Calculated properties

GaAlBP3 in Imm2 was studied in MACE-MPA-0 (machine-learned potential), where its min. optical phonon freq. at Γ (imag. as negative) equals 100.7 cm⁻¹.
SnMo₃S₇Te in P3m1, trigonal (strained +3% in shear between [11̄00] and [0001]) was studied in rev-vdW-DF2, where its energy difference ΔE with respect to the unstrained lattice equals 0.327 meV/atom and its shear stress equals 0.245 GPa.
Ca3SnF2 in Cmcm (at 1 GPa) was studied in HSE, where its longest center-to-vertex distance in the Sn coordination polyhedron equals 3.482 Å and its volumetric strain equals -2.174 %.
Within r²SCAN, ZnFeCr₃AlSe₈ in R3m, rhombohedral (remark: not the ground state) is found to have a net magnetic moment μ of 0.93 μB per atom.